Simulation summary

| compound | system | method | remark | result |
|---|---|---|---|---|
| initially clean α-Al2O3(0001) after substitution of O by 2 F (7.3 nm⁻²) | recoil ejection of AlF from the surface, kick along the outward normal to the group AlF as a whole with ligands that it shared with its neighbours, which has 2 Al-O, 3 Al-F and 1 F-Al bonds to the surface and whose Al lies 1.30 Å below the highest atom, 1.37 nm² cell at 0 K, one trajectory after a recoil of 8.921 eV, the departing fragment being the kicked atoms with any ligands that hung on them, less any that have broken away | r2SCAN molecular dynamics | may be off, as the trajectory didn't conserve energy well | force pulling the departing fragment back at t = 119.73 fs -2.28 eV/Å; force pulling the departing fragment back at t = 210.29 fs 0.44 eV/Å |
| initially bare wurtzite ZnO(10-10), then modified (O replaced by 2 F: 0.7 per nm²) | recoil ejection of Zn from the surface, kick along the outward normal to the Zn atom, which has 2 Zn-O and 2 Zn-F bonds to the surface and lies 1.36 Å below the highest atom, 1.34 nm² cell at 0 K, one trajectory after a recoil of 9.324 eV, the departing fragment being the kicked atoms with any ligands that hung on them, less any that have broken away | r2SCAN molecular dynamics | - | force pulling the departing fragment back at t = 10.09 fs 5.96 eV/Å; force pulling the departing fragment back at t = 22.37 fs 3.74 eV/Å; force pulling the departing fragment back at t = 37.25 fs 2.77 eV/Å; force pulling the departing fragment back at t = 54.99 fs 1.38 eV/Å; force pulling the departing fragment back at t = 72.99 fs 0.84 eV/Å; force pulling the departing fragment back at t = 96.99 fs -1.80 eV/Å |